We ran DFT-PBEsol on K₂AlGaSe₄ (C2) (C2 ordered phase, 33% dissimilar pairs) and found that its energy relative to the C2 order with 100% unlike pairs is -1.053 meV/atom.

We ran DFT-r2SCAN on AgAlSiTe2Se2 (P1) and found that its energy relative to the C2 order with 100% unlike pairs is 10.53 meV/atom.

When Sn₂SSeTe₂ (C2) (C2 ordered phase, 50% dissimilar pairs) is calculated with DFT-r2SCAN (remark: doubtful: it includes the strain energy of another functional's geometry), the energy relative to the C2 order with 100% unlike pairs is 1.497 meV/atom.

When ZnHgV2O7 (C2) (C2 order with 33% unlike pairs) is calculated with MS2 (remark: doubtful: it includes the strain energy of another functional's geometry), the energy relative to the C2 order with 100% unlike pairs is 27.67 meV/atom.

When LaYSi₂O₇ (C2/c) (C2 ordered phase, 33% dissimilar pairs) is calculated with SCAN (remark: doubtful: it includes the strain energy of another functional's geometry), the energy relative to the C2 order with 100% unlike pairs is 22.13 meV/atom.